First-principles data

r2SCAN+rVV10 on rev-vdW-DF2 geometries gives an ordered monolayer of the phosphonic acid C8H19O3P (R-PO(OH)2 → RPO3H* + ½ H2, R = octyl) on bare (111)-oriented palladium surface (4.36 × 10¹⁴ molecules/cm², 2 per cell) (remark: not checked against measurements; r2SCAN+rVV10's magnetism here may be an artefact) a per-molecule reaction energy ΔE$_r$ (from the uncoated surface and gaseous reactant, ΔE$_r$ < 0 favorable) of -1.79 eV and a Φ$_{bare}$ of 5.34 eV. r²SCAN gives diffusion of the interstitial H along the (10$\bar{1}$1) twin boundary in WC-type TaN (remark: not checked against measurements) an energy barrier to migration along [1$\bar{2}$10] of 2.53 eV, an energy barrier to migration along [10$\bar{1}$$\bar{2}$] of 3.31 eV, a lowest activation energy for migration along the boundary minus that in the bulk of 0.39 eV and a migration barrier in the easiest direction minus the bulk's, plus the segregation energy of -0.79 eV. HSE predicts that Mg on Al's site next to N on O's site in α-Al2O3 (R-3c) (charge -1, spin 1/2, about C1 symmetry, nucleus: Al with 5 O at 1.88 to 1.97 Å and 1 N at 1.96 Å, 1.96 Å from the atom with the most spin) (remark: the isotropic part lacks core polarization) has a ²⁷Al Fermi contact coupling A$_{iso}$ of -14.4 MHz and a ²⁷Al anisotropic hyperfine constant b (A∥ = a + 2b) of 1.58 MHz. r2SCAN with a full core hole predicts that an O atom (of a hydroxyl; neighbours In at 2.24 Å (which has 6 O), In at 2.37 Å (6 O), In at 2.46 Å (6 O); H at 0.971 Å; 0.97 Å from the defect) at interstitial H (charge +1; as a hydroxyl; nearest metals In at 2.7 Å, Zn at 2.7 Å, In at 2.8 Å, In at 2.9 Å and In at 3.2 Å) in amorphous InZnO_x (In/Zn = 5/1) (remark: such values missed their lab check; a learned potential made the glass; includes a lasting rearrangement of the glass) has a shift in the O K-edge absorption threshold with respect to the same atom without the defect of 1.34 eV and an E$_{centroid}$(with defect) − E$_{centroid}$(without defect) for the same atom's O K-edge absorption of 0.89 eV. HSE06 on r2SCAN+rVV10 geometries gives wurtzite Al$_{0.67}$Sc$_{0.33}$N with 4.17% Mg and 4.17% Hf on the cation sublattice (cell relaxed to zero stress, single Al$_{28}$Sc$_{16}$Hf$_2$Mg$_2$N$_{48}$ SQS, all units switched together via the layered hexagonal phase) a calculated VBM–CBM gap (at the transition state) of 2.73 eV. rev-vdW-DF2 gives the reaction Ru(C2H5)Cp(CO)2* → Ru(cyclo[CCHCHCHCH])(C2H5)(CO)2* + H* on Ru(10-15) precovered with 1.8 (Cp) per nm² (supercell area of 1.69 nm²) (remark: this method missed its lab check on clean surfaces' barriers) an E$_a$ from the adsorbed reactant of 0.21 eV and an E$_{TS}$ − E(gas-phase reactant) of -2.93 eV. HSE06 ΔSCF on r2SCAN+rVV10 geometries predicts that a Hf atom (bonded to 4 I, and to 2 F of the surface) of intact adsorbed HfI4 on monoclinic HfO$_2$($\bar{1}$11) fluorinated to 18.3 F atoms/nm² (surface concentration Γ = 0.76 nm⁻²) (remark: not checked against measurements; the surface is metastable, as it has a lower form; at best metastable, as a reacted form is lower; a bond of the surface opens; less sure for a transition metal in a compound) has a XPS chemical shift of Hf 4f7/2 vs. Hf bonded to 4 I in HfI$_4$(g) of -0.24 eV. r²SCAN gives an O atom (bonded to 2 Ga and 1 Zn; 3.79 Å from the defect) at an O vacancy (charge +2; the missing O was bonded to 2 Ga and 1 Zn; nearest metals Ga at 2.0 Å, Ga at 2.4 Å, Zn at 2.7 Å, Ga at 3.5 Å and Ga at 3.7 Å) in amorphous GaZnO_x (Ga/Zn = 1/1) (remark: not checked against measurements; a learned potential made the glass; without the cell's charged background, about 0.2 eV higher per unit of positive charge; with the core hole its sign may differ) an initial-state O 1s core-level shift (CLS) from the mean O binding energy in the defect-free film of 0.22 eV and an initial-state ΔBE(O 1s) vs. the same atom without the defect of 0.14 eV.